First-principles data

Task: estimate the r²SCAN result for GeSe2 (I-42d) (-0.5% biaxial strain in the (110) plane).
Answer: volume 28.1 Å³ per atom